{"compound": "CHfN3Ti3", "space_group": "Pm-3m, #221", "method": "BEEF-vdW", "density of electronic states g(E) within roughly 0.4 eV on either side of the Fermi level [states/eV per atom]": 0.392}